{"formula": "diamond cubic Si", "sg": "Fd-3m", "case": "C on Si's site next to a vacancy of Si, charge +1, spin 1/2, about C3v symmetry, nucleus: C with 3 Si at 1.91 Å, part of the defect and with the most spin", "xc": "DD-PBE0 on HSE06 geometries", "remark": "sensitive to the k-mesh", "isotropic ¹³C hyperfine coupling a [MHz]": 48.5, "axial ¹³C hyperfine coupling b (A∥ = a + 2b) [MHz]": 39.8, "net spin on the atom (in its Voronoi cell) [electrons]": 0.449}
{"formula": "cubic diamond (C)", "case": "substitutional titanium atom (TiC), charge -1, spin 1/2, about D2d symmetry, nucleus: C with 4 C at 1.52 to 1.54 Å, 5.06 Å from the atom with the most spin, mean of 8 alike", "xc": "r²SCAN on HSE06 geometries", "remark": "in a test radical the isotropic part was over 25% off the all-electron value", "isotropic ¹³C hyperfine coupling a [MHz]": 3.66, "axial ¹³C hyperfine coupling b (A∥ = a + 2b) [MHz]": 0.06}
{"formula": "α-quartz SiO₂", "case": "carbon-copper pair (C_O–Cuᵢ), charge 0, spin 1/2, about C1 symmetry, nucleus: C with 2 Si at 1.76 Å and 1 Cu at 1.82 Å, part of the defect and with the most spin", "xc": "hybrid DFT (HSE06)", "isotropic ¹³C hyperfine coupling a [MHz]": 68.6, "axial ¹³C hyperfine coupling b (A∥ = a + 2b) [MHz]": 59.8, "net spin on the atom (in its Voronoi cell) [electrons]": 0.715, "net s spin on the atom (in its PAW sphere) [electrons]": 0.021, "net p spin on the atom (in its PAW sphere) [electrons]": 0.333}
{"formula": "4H-SiC", "sg": "P63mc", "case": "O on C's site next to a vacancy of C, 4H polytype, charge +1, spin 1/2, on the hexagonal site of C and the quasi-cubic site of C, about Cs symmetry, nucleus: C with 4 Si at 1.87 to 2.03 Å, 3.42 Å from the atom with the most spin, mean of 2 alike", "xc": "hybrid DFT (HSE06)", "isotropic ¹³C hyperfine coupling a [MHz]": 35.2, "axial ¹³C hyperfine coupling b (A∥ = a + 2b) [MHz]": 5.08, "net spin on the atom (in its Voronoi cell) [electrons]": 0.052, "net s spin on the atom (in its PAW sphere) [electrons]": 0.005, "net p spin on the atom (in its PAW sphere) [electrons]": 0.029}
{"formula": "β-Si₃N₄", "case": "carbon-oxygen pair (C_N–Oᵢ), charge 0, spin 1/2, on the N site with 3 Si at a mean 1.74 Å, about Cs symmetry, nucleus: C with 1 O at 1.37 Å and 3 Si at 1.85 to 1.89 Å, part of the defect, 1.37 Å from the atom with the most spin", "xc": "DD-PBE0 on HSE06 geometries", "isotropic ¹³C hyperfine coupling a [MHz]": -20.9, "axial ¹³C hyperfine coupling b (A∥ = a + 2b) [MHz]": 13.2, "net spin on the atom (in its Voronoi cell) [electrons]": 0.129}
{"formula": "monoclinic HfO₂", "sg": "P2₁/c", "case": "carbon-carbon pair (CO–CO), charge +1, spin 1/2, on the O site with 3 Hf at a mean 2.08 Å and the O site with 3 Hf at a mean 2.08 Å, about C1 symmetry, nucleus: C with 1 C at 1.30 Å and 3 Hf at 2.29 to 2.62 Å, part of the defect and with the most spin", "xc": "hybrid DFT (HSE06)", "isotropic ¹³C hyperfine coupling a [MHz]": 1.08, "axial ¹³C hyperfine coupling b (A∥ = a + 2b) [MHz]": 22.4, "net spin on the atom (in its Voronoi cell) [electrons]": 0.274, "net s spin on the atom (in its PAW sphere) [electrons]": 0.004, "net p spin on the atom (in its PAW sphere) [electrons]": 0.104}
{"formula": "Si2N2O", "sg": "Cmc21", "case": "C on N's site next to a vacancy of O, charge +2, spin 1/2, about C1 symmetry, nucleus: C with 3 Si at 1.80 to 1.81 Å, part of the defect and with the most spin", "xc": "r²SCAN on HSE06 geometries", "remark": "in a test radical the isotropic part was over 25% off the all-electron value", "isotropic ¹³C hyperfine coupling a [MHz]": 110, "axial ¹³C hyperfine coupling b (A∥ = a + 2b) [MHz]": 67.4}
{"formula": "beta-Ga₂O₃", "case": "carbon-fluorine pair (CO–FO), charge 0, spin 1/2, on the O site with 3 Ga at a mean 1.91 Å and the O site with 3 Ga at a mean 1.87 Å, about C1 symmetry, nucleus: C with 3 Ga at 1.87 to 1.89 Å, part of the defect and with the most spin", "xc": "DD-PBE0 on HSE06 geometries", "remark": "this charge is never the stable one", "isotropic ¹³C hyperfine coupling a [MHz]": 80.3, "axial ¹³C hyperfine coupling b (A∥ = a + 2b) [MHz]": 70.5, "net spin on the atom (in its Voronoi cell) [electrons]": 0.816}